Computed values

Cd₂HgS₃ [P3m1] was studied in DFT-r2SCAN, where its heat of formation equals -0.59 eV/atom.
Within optB86b-vdW, Zr2NbIn [P4/mmm] (remark: doubtful: it includes the strain energy of another functional's geometry) is found to have a heat of formation of -0.19 eV/atom.
Fe3Co3Ni2 [R-3m] was studied in BEEF-vdW (remark: doubtful: it includes the strain energy of another functional's geometry), where its heat of formation equals 0.03 eV/atom.
fergusonite LuNbO4 [C2/c] was studied in MS-PBEl (remark: doubtful: it includes the strain energy of another functional's geometry), where its heat of formation equals -3.10 eV/atom.
Within DFT-PBEsol, GeO₈SiSnZr [I4̄m2] is found to have a heat of formation of -2.44 eV/atom.
Within DFT-r2SCAN, BiO₈SbV₂ [Pnc2] is found to have a heat of formation of -2.10 eV/atom.
GaScTa [P4/nmm] was studied in DFT-HSE06 (remark: doubtful: it includes the strain energy of another functional's geometry), where its heat of formation equals -0.47 eV/atom.
Cu3Au5In [Imm2] was studied in r2SCAN+rVV10+SOC, where its heat of formation equals -0.06 eV/atom.
Within DFT-PBEsol, Rh₂Ti₂Y [I4/mmm] is found to have a heat of formation of -0.64 eV/atom.
Pd₂Ta [I4/mmm] was studied in DFT (LDA) (remark: doubtful: it includes the strain energy of another functional's geometry), where its heat of formation equals -0.45 eV/atom.
HfGa2 [Cmmm] was studied in DFT-r2SCAN, where its heat of formation equals -0.50 eV/atom.
Cu₃Si [Pm3̄m] was studied in BEEF-vdW (remark: doubtful: it includes the strain energy of another functional's geometry), where its heat of formation equals 0.00 eV/atom. In experiments on Cu3Si (phase not stated), the formation enthalpy is -13.6 kJ/mol.
Within DFT-PBEsol, Sc4SnBi [Imma] is found to have a heat of formation of -0.63 eV/atom.
Within DFT-PBEsol, NiV [P4/mmm] is found to have a heat of formation of -0.21 eV/atom.
Within r2SCAN+D3(BJ)-ATM, ordered Ba₀.₅Sr₀.₅Ge [Pmc2₁] is found to have a heat of formation of -0.71 eV/atom.
In₂Se₄Zn [P4̄2m] was studied in DFT-HSE06, where its heat of formation equals -0.73 eV/atom.
Within optPBE-vdW, AgGa₂Rh₂ [P4/mbm] (remark: doubtful: it includes the strain energy of another functional's geometry) is found to have a heat of formation of -0.41 eV/atom.
Within DFT-r2SCAN, CaPb₄Se₅ [I4/m] is found to have a heat of formation of -1.00 eV/atom.
Within DFT-HSE06, Ca₃Pd₄Sn₂ [C2/m] (remark: doubtful: it includes the strain energy of another functional's geometry) is found to have a heat of formation of -0.87 eV/atom.
Al₃Au₃S₅Se [Cm] was studied in MACE-MPA-0 (machine-learned potential), where its heat of formation equals -0.68 eV/atom.
CGeV₂ [R3m] was studied in DFT-r2SCAN, where its heat of formation equals -0.53 eV/atom.
Within DFT-HSE06, Ni₂Sc₂Zn [Immm] (remark: doubtful: it includes the strain energy of another functional's geometry) is found to have a heat of formation of -0.51 eV/atom.
MnNi₃Zn₂ [P3̄m1] was studied in MACE-MPA-0 (machine-learned potential), where its heat of formation equals -0.20 eV/atom.
Within DFT-r2SCAN, Co₅Ge₂RuSi [Amm2] is found to have a heat of formation of -0.08 eV/atom.
Sr4Cu4SOSe2F4 [I4mm] was studied in DFT-PBEsol, where its heat of formation equals -2.04 eV/atom.
Rb2Cd2OSeS [P-1] was studied in MACE-MPA-0 (machine-learned potential), where its heat of formation equals -1.04 eV/atom.
Within DFT-r2SCAN, Ba3Ru2ZnO9 [P-3m1] is found to have a heat of formation of -2.09 eV/atom.
AsCeORu [P4/nmm] was studied in DFT-r2SCAN, where its heat of formation equals -2.05 eV/atom.
GeNiRh₂ [Fm3̄m] was studied in SOGGA (remark: doubtful: it includes the strain energy of another functional's geometry), where its heat of formation equals -0.35 eV/atom.
Fe5AgPt3Ni [Pmm2] was studied in GAM (remark: doubtful: it includes the strain energy of another functional's geometry), where its heat of formation equals -0.03 eV/atom.
Within SevenNet-l3i5+D3(BJ) (machine-learned potential), CaO₃Sr₂ [P3̄m1] is found to have a heat of formation of -2.92 eV/atom.
NiSe₄V₂ [C2/m] was studied in DFT-r2SCAN, where its heat of formation equals -0.69 eV/atom.